Simulation summary

An O atom (bonded to 2 In and 2 Zn; 3.31 Å from the defect) at interstitial H (charge -1; as a hydroxyl; nearest metals In at 2.5 Å, Zn at 2.5 Å, Zn at 2.6 Å, Zn at 2.6 Å and Zn at 2.7 Å) in amorphous indium-zinc oxide (1:3 In:Zn) was studied in r2SCAN meta-GGA (remark: not checked against measurements; a learned potential made the glass; it may ionize in a larger cell; metals trap two of the electrons, and in HSE06 such forms are almost never as stable as charge +1; includes a lasting rearrangement of the glass; without the cell's charged background, about 0.2 eV higher per unit of positive charge; with the core hole its sign may differ), where its O 1s binding energy shift in the initial-state approximation, relative to the O mean in the pristine film equals -0.06 eV and its initial-state ΔBE(O 1s) vs. the same atom without the defect equals -0.06 eV.
*AlHI2 → *AlHI + *I on Ni2Al3(10-11) (Al-terminated) was studied in harmonic transition-state theory on r2SCAN+rVV10//rev-vdW-DF2 (remark: the same calculation in rev-vdW-DF2 missed its lab check on barriers), where its log10 of the rate constant of the forward reaction in s⁻¹ at 200 °C equals 10.0, its log10 of the rate constant of the forward reaction in s⁻¹ at 300 °C equals 10.4, its log10 of the rate constant of the forward reaction in s⁻¹ at 400 °C equals 10.7, its log10 of the reverse rate constant in s⁻¹ at 300 °C, per site at unit coverages equals 8.4 and its log10 of the reactive uptake coefficient per gas-surface collision at T = 300 °C equals 0.0.
Cr_Sn in rutile tin dioxide (N↑ − N↓ equivalent to 1 μB at q = +1 and 2 μB at q = 0) was studied in HSE06 hybrid DFT (remark: the spin is unsure), where its (0/+1) defect level above the top of the valence band equals 0.41 eV and its (0/+1) defect level below the bottom of the conduction band equals 2.45 eV.
Within r2SCAN+rVV10//rev-vdW-DF2, the step Si2H6* + I* → SiH3SiH2* + HI* on Si-terminated Mo3Si(110) at a pre-existing I coverage of 5.9 per nm² (slab cell with a surface area of 1.35 nm²) (remark: the same calculation in rev-vdW-DF2 missed its lab check on clean surfaces' barriers; the barrier may be too high, as the path starts above the reactants' lowest state; the layer rearranges into a higher form than its reference, and a lower one may exist) is found to have a reverse activation energy relative to the separately adsorbed products of 1.35 eV.